Crystal, Case, Functional, Remark, Result
am-InGaZnO4 with a surface OH concentration of 6.9 per nm², "surface O atom (bonded to Zn and Ga, and to Si of the adsorbate; 0.4 Å below the adsorbate-free surface's top heavy atom) beside reacted SiH(NMe2)3 (split into C6H18N3Si (on O) and H (on Ga)), coverage 0.86 per nm²", HSE06 ΔSCF on r2SCAN+rVV10 geometries, "its lab check passed, but had no case like this; one small patch, and a learned potential made the glass; the surface is metastable, as it has a lower form; other products may be lower", O 1s XPS peak position on a binding-energy scale zeroed at the adsorbate-free surface's vacuum level and calibrated with one measured line 535.99 eV; O 1s CLS relative to the substrate component 1.45 eV
SiO2 on the (0001) and (000-1) surfaces of 4H-SiC, Si atom (bonded to 4 C at 1.79 to 1.92 Å; 1.8 Å from the defect's centre; 1.4 Å into the 4H-SiC from the interface at the C face (000-1) of 4H-SiC) at a C dangling bond (backed by three Si) (charge -1; 0.8 Å into the 4H-SiC from the interface at the C face (000-1) of 4H-SiC) in a stack, PBEsol ΔSCF on HSE06 geometries, atoms' shifts narrowly missed their lab check; one small model of the interface; the frozen core made Si's shifts 12% too large in test molecules, Si 2p core-level shift (CLS) referenced to the same atom in the defect-free cell -0.92 eV; initial-state component of the Si 2p CLS vs. the same atom in the defect-free cell -0.88 eV; final-state contribution to the Si 2p core-level shift relative to the same atom without the defect -0.04 eV